Simulation summary

r2SCAN+D3(BJ)-ATM run on NbZr₃HfN₅ in R3m, neutral Zr-site vacancy (VZr) (site 1 of 3), 30-atom cell, chemical potentials of the pure elements finished: E_f = 2.27 eV
PET-OMat-S (machine-learned potential) run on Pd₄Ca₂Ge₃Si in C222, La at the Ca position (LaCa), substitution level 1/6 finished: substitution energy = -0.88 eV
r2SCAN run on Si5C3 in P3m1 finished: mean atomic volume = 12.2 Å³/atom
PET-OMAD-S (machine-learned potential) run on InPt₄ in I4/m finished: modulus of rigidity (Hill average) = 47.58 GPa, Young's modulus E in the Hill approximation = 132.8 GPa, elastic constant C11 = 275.4 GPa, elastic constant C12 = 185.4 GPa, elastic constant C13 = 183.6 GPa, elastic constant C33 = 254.3 GPa
PBEsol run on Y2Au2Pb in P42/mnm, (100) surface, 15.9 Å film finished: work function = 3.53 eV
PBEsol run on Pt₂CoFe in Cm finished: net magnetic moment μ = 1.36 μ_B/atom
r2SCAN run on TaMoCo5Al in Amm2, neutral Co vacancy (site 3 of 3), 32-atom cell, from the pure elements finished: E_f = 0.85 eV
HSEsol run on Ba₄TeI₄ in C2/m, (010) slab, film 9.7 angstroms in thickness (remark: doubtful: it includes the strain energy of another functional's geometry) finished: specific surface energy = 0.37 J/m2
r2SCAN run on WCoNi2 in I4/mmm, (100) surface, 5.2 Å film (remark: doubtful: the cells may be in different spin or electronic states, so their differences needn't come from the stated change) finished: specific surface energy = 2.87 J/m2
r2SCAN run on Al₅Co₄Fe in P4/mmm, (110) slab, film 8.0 angstroms in thickness finished: net magnetic moment μ = 0.41 μ_B/atom
PBEsol run on InAg₂Sr₂ in C2/c finished: formation energy per atom = -0.36 eV/atom
r2SCAN run on CuK₄CsO₂Se in P4/mmm, As at the O position (AsO), substitution level 1/8 finished: substitution energy = 3.96 eV
PBEsol run on AlNiRuTi in F4̄3m, Cu at the Ni position (CuNi), substitution level 1/8 finished: substitution energy = 0.82 eV
r2SCAN run on KAuCl2 in C2/m, (100) surface, 12.2 Å film finished: specific surface energy = 0.09 J/m2
r2SCAN run on Al₂Ti₈CN₃O₂ in Cm finished: formation energy per atom = -1.73 eV/atom
r2SCAN run on Y2Co4Si3P in P4mm, neutral Si vacancy (site 3 of 3), 40-atom cell finished: average DOS within approximately ±0.4 eV of the Fermi level = 0.531 states/eV per atom, total magnetization of the cell = 4.931 μB, maximum spin magnetic moment on a single atom = 0.670 μB
LDA run on AlCoIrV in F4̄3m, (110) slab, film 8.3 angstroms in thickness finished: work function = 5.05 eV
r2SCAN run on Al₅FeHf in P4/mmm finished: a-axis length = 4.086 Å, c = 6.652 Å
r2SCAN run on Au₂MgCa in R3̄m, (112̄0) slab, film 4.7 angstroms in thickness finished: average DOS within approximately ±0.2 eV of the Fermi level = 0.430 states/eV per atom
PET-MAD-S 1.6 (machine-learned potential) run on Ga₆Y₆SeS₂ in C2/m finished: modulus of rigidity (Hill average) = 48.97 GPa, Young's modulus E in the Hill approximation = 120.8 GPa, highest phonon frequency at q = 0 for the cell used in the calculation = 278.4 cm-1, mixing enthalpy with respect to R3̄m Y₂Ga₂Se and R3̄m Y₂Ga₂S = 3.106 meV atom⁻¹, Voigt-Reuss-Hill Poisson ratio ν_VRH = 0.233, longitudinal sound velocity vl (polycrystalline) = 5.004 km s⁻¹
r2SCAN run on BeRb₄P₂, (112̄0)-oriented film, ca. 9 Å thick, in the ordered crystal's own setting, outermost Be sites occupied by Sn finished: valence band maximum below the vacuum level = 2.69 eV
vdW-DF3-opt2 run on AlGaCl₄ in P2₁/c (remark: doubtful: it includes the strain energy of another functional's geometry) finished: formation energy per atom = -1.48 eV/atom
r2SCAN+SOC run on Zn₃Cd₂Se₅ in R3m, neutral Se-site vacancy (VSe) (site 4 of 5), 40-atom cell, chemical potentials of the pure elements (remark: doubtful: it includes the strain energy of another functional's geometry) finished: E_f = 2.84 eV
HISS run on Pd₃RuSc₄ in P4/mmm, (110) slab, film 4.5 angstroms in thickness (remark: doubtful) finished: average DOS within approximately ±0.2 eV of the Fermi level = 0.613 states/eV per atom